DFT results

crystal; symmetry; system; method; result; expt.
LiCrS2; R3m; -; r2SCAN; formation energy -1.25 eV per atom; -
ThSb₃; #129; -; r2SCAN+rVV10; volume 29.1 Å³ per atom; -
Ta2GaC MAX phase; P63/mmc; -; PBEsol; "coherence length without defects 2069 nm; product of λ and the phonons' mean square energy 438 meV²; London penetration depth without defects 47 nm; logarithmic mean energy of the phonons that couple 19.6 meV"; -
chalcopyrite LiInTe₂; -; wavelength: 1550; at 1550 nm, r2SCAN carried to HSE06's gap by Miller's rule; "largest phase-matched effective d at 1550 nm 0.00 pm/V; phase-matched d²/n³ at 1550 nm 0.00 pm²/V²; powder's d at 1550 nm 37.20 pm/V; d for like polarisations at 1550 nm in the best direction 50.82 pm/V"; -
Zr₃Pt; #223; -; r2SCAN+rVV10, from the optical spectrum; plasma energy of the free electrons 3.91 eV; -
cubic ReO3; Pm-3m; -; PBEsol; "phonon-limited resistivity at 300 K along the best direction, with spin-orbit coupling 5.78 μΩ cm; ratio of the highest to the lowest resistivity by direction, with spin-orbit coupling 1; phonon-limited resistivity at 77 K by Ziman's formula, with spin-orbit coupling 0.32 μΩ cm; rise of the phonon-limited resistivity with temperature at 300 K, with spin-orbit coupling 0.552 % per K; Drude lifetime of the electrons at 300 K, with spin-orbit coupling 26.5 fs; plasma energy in PBEsol, with spin-orbit coupling 5.65 eV"; -
TiW₂NiB₃; #12; -; r2SCAN+rVV10; "density 11.79 g/cm³; cohesive energy 7.13 eV/atom; states at Fermi level 0.373 per eV per atom"; -
Ruddlesden-Popper Sr2TiO4; I4/mmm; -; r2SCAN; magnetic moment 0.00 μB per atom; -
Mo₃O₉·H₂O; #1; -; r2SCAN; "electronic permittivity 4.99; lowest optical vibration at Γ 51 cm⁻¹; highest vibration at Γ, with the longitudinal shift 3762 cm⁻¹; largest principal Born charge of Mo 10.61 e; largest principal refractive index 2.37"; -
AgBi₃O₄I₂; #38; -; HSE06; "calculated least direct gap 2.73 eV; density 8.19 g/cm³"; -
tetragonal WO₃; #129; -; r2SCAN; "density 6.90 g/cm³; energy above competing phases 10 meV/atom; cohesive energy 6.43 eV/atom"; WO3 (P21/c): density = 7.16 g/cm³ (specific gravity), cohesive energy = 2439.8 kJ/mol (standard enthalpy of atomisation at 298 K)
CrB-type YSi; Cmcm; -; r2SCAN; volume 21.7 Å³ per atom; -
NO₂Cl; #63; -; optB86b-vdW; magnetic moment 0.00 μB per atom; -
TlOCl; #59; -; HSE06 with spin-orbit coupling; calculated band gap 1.70 eV; -
RbBeB₃N₄; #25; -; r2SCAN; formation energy -1.24 eV per atom; -
AgCd; Pm-3m; -; r2SCAN; formation energy -0.07 eV per atom; formation enthalpy = -10.9 kJ/mol, or -0.0565 eV/atom (298 K)
AgScSe₂; #164; -; r2SCAN; electronic permittivity 10.47; -
TaNb₂GaC₂; #194; -; r2SCAN; "density 9.60 g/cm³; cohesive energy 7.15 eV/atom; states at Fermi level 0.111 per eV per atom"; -
KZnAs; #62; -; HSE06+D3; "calculated least direct gap 1.34 eV; density 4.75 g/cm³; energy above competing phases 47 meV/atom"; -
SrSn₂Se₄; #40; temperature: 300; r2SCAN+rVV10; "lattice thermal conductivity in its best direction at 300 K by the Boltzmann equation in r2SCAN 0.48 W/(m K); lattice thermal conductivity in its worst direction at 300 K by the Boltzmann equation in r2SCAN 0.37 W/(m K); ratio of the best direction's lattice thermal conductivity to the worst's at 300 K by the Boltzmann equation in r2SCAN 1.30; mean lattice thermal conductivity with one isotope of each element at 300 K by the Boltzmann equation in r2SCAN 0.42 W/(m K); mean width of the phonons, as a share of their frequency, in r2SCAN with dispersion forces at 300 K 6.3 %; share of the lattice thermal conductivity that is tunnelling between modes in r2SCAN with dispersion forces at 300 K 41 %"; -
Li3BiBr6; P31m; -; r2SCAN, of the electrons alone; "refractive index 1.835; birefringence 0.006"; -
LaAsS; #62; -; r2SCAN; "density 5.67 g/cm³; energy above competing phases -90 meV/atom; cohesive energy 5.15 eV/atom; states at Fermi level 0.00 per eV per atom"; -
NiP3; Im-3; metal: Li, role: anode; r2SCAN; "mean voltage with Li down to 0.05 V 0.92 V; capacity for Li down to 0.05 V 1591 mAh/g; change of volume with Li down to 0.05 V 214 %"; -
MgCu4Sn-type PrMgNi₄; -; -; r2SCAN; volume 14.6 Å³ per atom; -